Task: estimate the DD-r²SCAN result for Zn on Y's site in cubic Y2O3 [Ia-3] (on the Y site with 6 O neighbours at a mean 2.28 Å, net spin 2 μB at charge +1 and 1 μB at charge 0) (remark: the same atoms are lower as another defect).
Answer: mass-weighted atomic displacement between the relaxed +1 and 0 charge states 2.91 amu^½ Å and largest atomic displacement between the +1 and 0 charge states 0.19 Å

Task: estimate the DD-r²SCAN result for a complex of a substitutional S impurity at the C site and a C interstitial in 4H-carborundum (at a hexagonal (h) C lattice site, total spin moment 1 μB in the +1 charge state and 0 μB in the 0 charge state, a metastable rather than ground state in the 0 charge state).
Answer: mass-weighted atomic displacement between the relaxed +1 and 0 charge states 1.90 amu^½ Å and largest atomic displacement between the +1 and 0 charge states 0.27 Å

Task: estimate the HSE06 result for a vacancy of Al in θ-Al2O3 [C2/m] (on the Al site with 4 O neighbours at a mean 1.77 Å, net spin 2 μB at charge -1 and 1 μB at charge -2, in a metastable form at charge -1).
Answer: mass-weighted atomic displacement between the relaxed -1 and -2 charge states 1.54 amu^½ Å and largest atomic displacement between the -1 and -2 charge states 0.13 Å

Task: estimate the DD-r²SCAN result for a substitutional S impurity at the O site in wurtzite zinc(II) oxide [P6₃mc] (spin magnetic moments of 0 and 1 μB in charge states +2 and +1, respectively) (remark: one charge is never the lowest (negative U)).
Answer: mass-weighted atomic displacement between the relaxed +2 and +1 charge states 9.75 amu^½ Å and largest atomic displacement between the +2 and +1 charge states 1.13 Å

Q: What does HSE06 give for substitutional vanadium in cubic carbon (C) [Fd3̄m] (spin magnetic moments of 0 and 1 μB in charge states +1 and 0, respectively)?
A: The mass-weighted atomic displacement between the relaxed +1 and 0 charge states is 4.00 amu^½ Å and the largest atomic displacement between the +1 and 0 charge states is 0.52 Å.

Q: What does DD-r²SCAN give for a complex of a substitutional C impurity at the O site and an O vacancy in monoclinic gallia (on O bonded to 3 Ga at 1.91 Å on average and O bonded to 4 Ga at 2.01 Å on average, magnetization 1 μB per cell at charge -1 and 0 μB per cell at charge -2, not the lowest-energy form at charge -2) (remark: one charge is never the lowest (negative U))?
A: The mass-weighted atomic displacement between the relaxed -1 and -2 charge states is 3.14 amu^½ Å and the largest atomic displacement between the -1 and -2 charge states is 0.31 Å.

Task: estimate the HISS result for a substitutional Ta impurity at the Ti site in rutile (titania) (spin magnetic moments of 0 and 1 μB in charge states +1 and 0, respectively) (remark: depends on the cell's size).
Answer: mass-weighted atomic displacement between the relaxed +1 and 0 charge states 1.31 amu^½ Å and largest atomic displacement between the +1 and 0 charge states 0.11 Å

Task: estimate the HSE06 result for N on O's site near the interface of amorphous Al2O3 on amorphous InGa3Zn2O8 (2.5 Å into the amorphous InGa3Zn2O8 from interface 1, at a site bonded to 2 Ga + 2 Zn) (remark: one site in one model; the glass itself may hold the carrier; includes a wider rearrangement of the stack; not converged with the cell's size; an unsure charge correction; this method missed its lab check; includes rebonding).
Answer: ΔQ between the relaxed geometries of charge states +5 and -1 40.9 amu^½ Å